Simulation summary

Na₂BiScTe₄ (111) (P2/m) was studied in r²SCAN+rVV10, where its ionization energy equals 5.0 eV. Within HSE06 with spin-orbit coupling, RbKCu2Te2 (P-3m1) is found to have a theoretical band gap of 1.4 eV. TaMo₄ReS₁₂ (P6̄) was studied in HSE06, where its theoretical band gap equals 1.1 eV. Within r²SCAN, TiSiS (P4/nmm) is found to have a theoretical band gap of 0.0 eV.